- SeO2 [P21]: DSH calculated energy gap 5.26 eV
- Zr₅In₂C₃ (zirconium indium carbide) [R-3m]: r2SCAN+SOC calculated energy gap 0.00 eV
- Pt₄TiSSe₉ [P3m1]: DFT-HSE06 calculated energy gap 0.00 eV
- ordered Mg₃Pd₄Sb₀.₅As₀.₅ [P2/m]: DFT-PBEsol calculated energy gap 0.00 eV
- C₁₆H₁₁BrO [P1]: HSE06+D3 calculated energy gap 3.17 eV
- InAlPAs [Cm]: DFT-PBEsol calculated energy gap 1.05 eV
- TiTaO₄ (titanium tantalum oxide) [Pnc2]: DFT-HSE06 (remark: doubtful) calculated energy gap 1.85 eV
- C16H4F6P2S2 [P-1]: DFT-PBEsol calculated energy gap 1.42 eV
- RbAsS₃ [Immm]: DFT-HSE06 calculated energy gap 2.55 eV
- Fe3CuN [Pm-3m]: PBEsol+DMFT calculated energy gap 0.00 eV
- TaMnCoAl intermetallic [F-43m], (110)-plane biaxial strain: +2.4%, cell clamped out of plane: HSE03 calculated energy gap 1.07 eV
- CaGeS2O8 [R-3m]: DFT-r2SCAN calculated energy gap 4.14 eV
- BaTi₂SnO₆ (barium titanium tin oxide) [P4/mmm]: DFT-HSE06 calculated energy gap 2.49 eV
- RhBiSe (rhodium bismuth selenide) [P2₁3], at p = 6 GPa: DFT-HSE06 calculated energy gap 0.77 eV
- CoIrHf₃Si₄ (cobalt iridium hafnium silicide) [Cm]: DFT-HSE06 calculated energy gap 0.00 eV
- SiSSe [P2₁/c], uniaxial strain ε = -2% along [001]: HSE06+D3 calculated energy gap 3.84 eV
- C₇H₃ClN₂O₂ [P-1], at p = 1.5 GPa: HSE06+D3(BJ) calculated energy gap 3.83 eV
- Ga₆NP₅ [P3m1], -0.5% (0001) biaxial strain: DFT-HSE06 calculated energy gap 0.41 eV
- C₁₀H₁₈Br₂N₄S₂Sn [P-1], at p = 6 GPa: SCAN0 calculated energy gap 5.32 eV
- CdO [P63mc]: r2SCAN0 calculated energy gap 1.87 eV [experimental value: CdO (phase not stated): band gap 0.84 eV (low-temperature data where available)]
- LaLuN₂ (lanthanum lutetium nitride) [P4/mmm]: DFT (LDA) calculated energy gap 0.00 eV
- Cu₂ZnSiSSe₃ [Cm], Cm chemical order, 67% hetero-pairs: TASK calculated energy gap 1.64 eV
- Ruddlesden-Popper Ba₂ZrO₄ [I4/mmm], [001], [100] shear strain component = +4.5%: GLLB-SC calculated energy gap 5.92 eV
- SiCl₂F₃I [Cmce], at p = 0.5 GPa: optB88-vdW calculated energy gap 2.18 eV
- MnIrZn₄ intermetallic [Immm]: DFT-HSE06 (remark: not the ground state) calculated energy gap 0.00 eV
- ordered KInS₁.₅Te₀.₅ [C2]: HSEsol calculated energy gap 2.68 eV
- WCr₂PtP (tungsten chromium platinum phosphide) [P4/mmm]: HSE03 calculated energy gap 0.00 eV
- ordered Hg₀.₆Cd₀.₄S [R3m], same cell size and shape as Hg₃Zn₂S₅: DFT-r2SCAN calculated energy gap 0.40 eV
- anti-K2NiF4-type Ca₄Bi₂O: SOGGA11-X calculated energy gap 2.83 eV
- TiZrSnS₆ (titanium zirconium tin sulfide) [R3]: BEEF-vdW calculated energy gap 0.64 eV
- CsPo [Pbam], +1% biaxial strain in the (001) plane: DD-r2SCANH calculated energy gap 1.64 eV
- InGaO₃ II: DFT-HSE06 calculated energy gap 3.30 eV [experimental value: InGaO3 (β-Ga2O3 type, C2/m): band gap 3.3 eV (approximate)]